{"formula": "Si4GeC3", "sg": "P-43m, cubic", "case": "-1.6% isotropic strain within the (001) plane", "xc": "PET-MAD-S 1.6 (machine-learned potential)", "lowest zone-centre optic mode frequency (negative when imaginary) [1/cm]": 230.6}
{"formula": "PtNi3O6", "sg": "R3, rhombohedral", "xc": "DFT-PBEsol", "lowest zone-centre optic mode frequency (negative when imaginary) [1/cm]": 178.1}
{"formula": "CdZn3S3Te", "sg": "Cm, monoclinic", "case": "uniaxial [100] strain of -1.5%", "xc": "Stillinger-Weber (force field)", "lowest zone-centre optic mode frequency (negative when imaginary) [1/cm]": 76.77}
{"formula": "InAl4P3As2", "sg": "Imm2", "case": "-2.4% biaxial strain in the (001) plane", "xc": "GFN1-xTB (tight binding)", "lowest zone-centre optic mode frequency (negative when imaginary) [1/cm]": 49.43}
{"formula": "P2Te2SeS", "sg": "P-1, triclinic", "xc": "DFT (r2SCAN)", "lowest zone-centre optic mode frequency (negative when imaginary) [1/cm]": 41.67}
{"formula": "Mg4SnSe2Te3", "sg": "R3m, rhombohedral", "case": "+2% biaxial strain in (0001), no Poisson relaxation", "xc": "DFT-PBEsol", "lowest zone-centre optic mode frequency (negative when imaginary) [1/cm]": 43.11}
{"formula": "Be3Zn3S5Se", "sg": "P3m1, trigonal", "case": "-2% isotropic strain within the (0001) plane", "xc": "DFT-PBEsol", "lowest zone-centre optic mode frequency (negative when imaginary) [1/cm]": 45.73, "average ε∞": 5.985, "directionally averaged long-wavelength refractive index": 2.446, "refractive index difference ne − no": 0.069}
{"formula": "Au4PdIn", "sg": "C2/m, monoclinic", "xc": "PET-OMat-S (machine-learned potential)", "lowest zone-centre optic mode frequency (negative when imaginary) [1/cm]": 53.32}
{"formula": "KHCl2", "sg": "R-3m, rhombohedral", "xc": "vdW-DF2", "lowest zone-centre optic mode frequency (negative when imaginary) [1/cm]": 82.31}
{"formula": "CdSiPBi", "sg": "I212121, orthorhombic", "xc": "DFT (LDA)", "lowest zone-centre optic mode frequency (negative when imaginary) [1/cm]": 30.70}
{"formula": "ZrTe (zirconium monotelluride)", "sg": "P-6m2, hexagonal", "xc": "HISS", "lowest zone-centre optic mode frequency (negative when imaginary) [1/cm]": 210.8}
{"formula": "Na2Li2CaP2", "sg": "R-3m, rhombohedral", "case": "uniaxial ε_[1-100] = -2.4%, ε⊥ = 0", "xc": "DFT (r2SCAN)", "lowest zone-centre optic mode frequency (negative when imaginary) [1/cm]": 134.8, "average ε∞": 6.502, "directionally averaged long-wavelength refractive index": 2.550}
{"formula": "L10 VPt", "case": "uniaxial [001] strain of -2%", "xc": "optB88-vdW", "lowest zone-centre optic mode frequency (negative when imaginary) [1/cm]": 168.7}
{"formula": "CdIn2S4 (cadmium indium sulfide)", "sg": "I-42m, tetragonal", "xc": "DFT (r2SCAN)", "lowest zone-centre optic mode frequency (negative when imaginary) [1/cm]": 67.51, "average ε∞": 5.412, "directionally averaged long-wavelength refractive index": 2.326, "experiment": "CdIn2S4 (Fd-3m): electronic permittivity 6.5, refractive index 2.55"}
{"formula": "LiMgLaPd2", "sg": "I-4m2, tetragonal", "case": "uniaxial ε_[100] = +1.6%, ε⊥ = 0", "xc": "hybrid DFT (HSE06)", "lowest zone-centre optic mode frequency (negative when imaginary) [1/cm]": 77.37}
{"formula": "BaSi2", "sg": "P6/mmm", "case": "+1% uniaxial strain along [11-20], other dimensions held", "xc": "DFT (r2SCAN)", "lowest zone-centre optic mode frequency (negative when imaginary) [1/cm]": -83.30}
{"formula": "HfRuSn", "sg": "F-43m, cubic", "xc": "vdW-DF3-opt1", "lowest zone-centre optic mode frequency (negative when imaginary) [1/cm]": 144.1}
{"formula": "LaYSeTe", "sg": "R3m, rhombohedral", "xc": "PET-MAD-S 1.6 (machine-learned potential)", "lowest zone-centre optic mode frequency (negative when imaginary) [1/cm]": 102.4}
{"formula": "MgCdHg2Se4", "sg": "I-42m", "xc": "DFT-PBEsol", "lowest zone-centre optic mode frequency (negative when imaginary) [1/cm]": 23.24}
{"formula": "TaWAu8", "sg": "Cmmm, orthorhombic", "xc": "EAM (force field)", "lowest zone-centre optic mode frequency (negative when imaginary) [1/cm]": 38.94}
{"formula": "La2Tl2SSe3", "sg": "P3m1, trigonal", "xc": "DFT-PBEsol", "lowest zone-centre optic mode frequency (negative when imaginary) [1/cm]": 32.01, "average ε∞": 7.892, "directionally averaged long-wavelength refractive index": 2.809, "refractive index difference ne − no": 0.049}
{"formula": "Cd6Se5Te", "sg": "P3m1", "xc": "DFT-PBEsol", "lowest zone-centre optic mode frequency (negative when imaginary) [1/cm]": 19.53, "orientation-averaged phonon thermal conductivity at room temperature [W/m·K]": 4.280, "basal-plane (⊥ c) lattice thermal conductivity at room temperature [W/m·K]": 4.456, "Tr(κL)/3 at room temperature with zero isotopic mass variance [W/m·K]": 4.354}
{"formula": "BaYF5", "sg": "P4/mmm, tetragonal", "case": "-0.75% isotropic strain within the (001) plane", "xc": "DFT (r2SCAN)", "lowest zone-centre optic mode frequency (negative when imaginary) [1/cm]": 94.69, "average ε∞": 2.553, "directionally averaged long-wavelength refractive index": 1.598, "refractive index difference ne − no": -0.023}
{"formula": "BaAs2Bi", "sg": "C2/m, monoclinic", "xc": "MACE-MPA-0 (machine-learned potential)", "lowest zone-centre optic mode frequency (negative when imaginary) [1/cm]": 23.08}